Computed values

According to PBEsol, the (100) surface of YSc2N3 (space group Pmmn) (6.5 Å film) has a CBM depth below vacuum of 2.29 eV. According to HSE06, CaHOF (space group Pmn21) has a V/N of 12.3 Å³ per atom. According to vdW-DF3-opt2, I_{S} (next to 2 Mo and 1 V) in a sheet of MoVS₄ (1 in every 24 substituted) has a DOS within ~0.4 eV of EF of 0.472 states/eV per atom. At the PBEsol level, HgZn₂Se₃ (space group Cc) shows a V/N of 24.3 Å³ per atom. According to EV93, Ti₄WGe₃ (space group I4/mcm) has a DOS within ~0.4 eV of EF of 0.739 states/eV per atom. According to optPBE-vdW, the (100) surface of CsRb4F5 (space group C2/m) (5.8 Å film) (remark: doubtful: it includes the strain energy of another functional's geometry) has a surface energy σ of 0.61 J m-2. At the LDA level, neutral Cr_{Li} (site 2 of 2) in Li₅CrCl₈ (space group Cmmm) (28-atom supercell) shows a net spin magnetization integrated over the cell of 11 μ_B and a maximum site-projected spin moment of 3.769 μ_B. At the HSE06 level, neutral Vac_{Sn} (next to 4 Ge) in ordered Sn₀.₂₅Ge₀.₇₅ (space group C2/m) (32-atom supercell) shows a calculated energy gap between occupied and unoccupied states of 0.000 eV. According to r²SCAN+SOC, a (100)-oriented BaCaLa surface (space group P4/nmm) (3.9 Å thick film) (remark: doubtful: a label or description may not fit the structure that was computed) has an electron work function of 2.46 eV. At the r2SCAN level, the (100) surface of Cs2SnBrI3 (space group Immm) (11.5 Å film) shows a calculated Eg of 1.52 eV. According to r2SCAN, a (111)-oriented face-centered cubic Ni surface (6.0 Å thick film) (remark: doubtful: it includes the strain energy of another functional's geometry) has a surface energy σ of 2.09 J m-2. Experimentally, Ni (Fm-3m) has a mean surface energy of 1.9 J/m² (at high temperature, weighted wire creep). According to HSE06, Re substituting for Ge (site 1 of 3) in CaGe2O5 (space group P-1) (1 in 8) has a unit-cell edge length a of 5.583 angstrom, a cell parameter along the b axis of 5.459 angstrom, a c lattice constant of 6.999 angstrom, an average of the 6 shortest interatomic distances from the doping site of 2.008 angstrom and a change in average atomic volume of 2.363 %.